Calculated properties

## MnGe in P63/mmc
r2SCAN results
net magnetization: 1.53 μB per atom
expt.: MnGe (B20, P213): saturation moment per atom 0.95 μB (in a saturating field, 5 K, approximate; field-induced technical saturation above about 13 T, helimagnet, magnetization curves)

## Li4Ga in R-3m
r2SCAN results
orbital-resolved DOS at E$_F$ for Ga 4s (eV⁻¹ per Ga atom): 0.035
orbital-resolved DOS at E$_F$ for Ga 4p (eV⁻¹ per Ga atom): 1.10

## Sr$_3$CoTi$_2$O$_9$ in P$\bar{3}$m1, No. 164
r²SCAN+U results
calculated hydrostatic deformation potential of the lowest direct gap (dE/d ln V): 0.52 eV
d(log moment)/d(log volume): 2.08
bulk modulus: 185 GPa

## WSF4 in Pca21
HSE06 results
calculated energy band gap: 4.19 eV